Computed values

Q: What does HSE06 ΔSCF on r2SCAN+rVV10 geometries give for a surface Al atom (bonded to 3 O and 2 F; 1.2 Å below the adsorbate-free surface's top heavy atom) beside reacted SiH2 (turned into FH2Si (with F from the slab, on Al)) on fluorinated alpha-Al2O3(0001) with 15.3 × 10¹⁴ bridging F atoms/cm² (coverage 0.73 per nm²) (remark: its lab check passed, but had no case like this; its calibration, in a metal, may not carry over; other products may be lower)?
A: The core-level Al 2p3/2 binding energy (from the vacuum level of the adsorbate-free surface, calibrated to one measured line) is 81.72 eV.